Computed values

Y3Mg in No. 221 / r2SCAN meta-GGA / largest atomic moment: 0.42 μB / magnetisation: 0.20 T / size of the spin polarisation at Fermi level: 2 % / lead of parallel spins over the best other order: 10 meV per magnetic atom
SrCaSc2O5 in No. 12 / DFT (PBE) / volume: 13.2 Å³ per atom
CsSn in C2/c, temperature: 300, doping: 20 / a relaxation time of 10 fs in r2SCAN / peak power factor with electrons at 300 K for 10 fs: 11.5 μW/(cm K²) / peak power factor with holes at 300 K for 10 fs: 5.8 μW/(cm K²)
Rb2CuFeCl6 in No. 164 / r2SCAN+rVV10 / formation energy: -1.57 eV per atom
Yb2AsI in No. 166 / r2SCAN meta-GGA / density: 7.83 g/cm³ / energy above competing phases: -9 meV/atom / cohesive energy: 3.62 eV/atom / states at Fermi level: 0.53 per eV per atom
Be2SiO4 in No. 65 / r2SCAN meta-GGA / formation energy: -2.57 eV per atom [expt.: Be2SiO4 (phenacite, R-3): formation enthalpy = -2143 kJ/mol (298 K)]
CaAl2Se4 in No. 97 / HSEsol / net magnetic moment: 0.00 μB per atom
NdTi3Sb4 in Fmmm / DFT (PBE) / volume: 22.5 Å³ per atom
Lu2CoIn in No. 225 / r2SCAN meta-GGA / density: 10.01 g/cm³ / energy above competing phases: 46 meV/atom / cohesive energy: 4.28 eV/atom / states at Fermi level: 0.31 per eV per atom
NaAuF2 in No. 166 / HSE06 hybrid DFT / calculated least direct gap: 4.08 eV
Sr3CrIr2O9 in No. 123 / r2SCAN meta-GGA / formation energy: -2.05 eV per atom
SrBe3O4 in No. 190 / an optimally tuned hybrid (PBE-based) / tuned share of exact exchange at short range: 32.2 % / spread of the Wannier function that it's tuned on: 1.14 Å²
orthorhombic HoNiO3 / DFT (PBE) (remark: 4f levels left out) / calculated band gap: 0.00 eV
KMoF4 in No. 123 / r2SCAN+U / calculated least direct gap: 3.84 eV
LaPd2Ge2 in No. 139 / r2SCAN meta-GGA / net magnetic moment: 0.00 μB per atom
CaAl2S4 in No. 82 / r2SCAN+rVV10 / net magnetic moment: 0.00 μB per atom
Ni3Sb4O6F6 in No. 217 / r2SCAN meta-GGA / net magnetic moment: 0.00 μB per atom
V2Be3Ge in P63/mmc / r2SCAN meta-GGA / volume: 10.5 Å³ per atom
Hf2N2S in No. 164 / DFT (PBE) / shear modulus: 79.9 GPa / Young's modulus: 206 GPa
Ba3Hg2Cd6Zn4 in No. 139 / DFT (PBEsol) / density: 7.76 g/cm³ / states at Fermi level: 0.66 per eV per atom
SrBrCl in No. 156 / HSE06+D3 / calculated least direct gap: 5.91 eV / density: 3.45 g/cm³ / energy above competing phases: 121 meV/atom
NaAlO2 in P3121 / DD-r2SCANH / excess of the least direct gap over the band gap by DD-r2SCANH: 0.15 eV
MnCoP2 in Pmc21 / r2SCAN meta-GGA / volume: 11.7 Å³ per atom
Al2Se3 in Imm2 / r2SCAN+rVV10 / formation energy: -0.99 eV per atom [expt.: Al2Se3 (hexagonal): formation enthalpy = -567 kJ/mol (298.15 K)]
Ca2AuBi in No. 63 / DFT (PBE) / net magnetic moment: 0.00 μB per atom
K3Nb3O6(BO3)2 in No. 157 / HSE06 hybrid DFT / calculated band gap: 4.18 eV
HoPaO4 in No. 123 / r2SCAN meta-GGA (remark: 4f moments left out) / net magnetic moment: 0.00 μB per atom
LuNi2Tl in Fm-3m / r2SCAN meta-GGA / density: 12.59 g/cm³ / energy above competing phases: 150 meV/atom / cohesive energy: 4.13 eV/atom / states at Fermi level: 0.57 per eV per atom
Ti2ReMn3 in No. 194 / r2SCAN meta-GGA / density: 8.71 g/cm³ / cohesive energy: 4.63 eV/atom / states at Fermi level: 0.829 per eV per atom
NaPt2P in No. 129 / r2SCAN meta-GGA / shear modulus: 33 GPa / Young's modulus: 83 GPa
SrCrP in No. 129 / r2SCAN meta-GGA / calculated band gap: 0.00 eV
LaUPt4 in No. 216 / DFT (PBE) / largest atomic moment: 2.39 μB / magnetisation: 0.28 T / size of the spin polarisation at Fermi level: 82 % / lead of parallel spins over the best other order: 44 meV per magnetic atom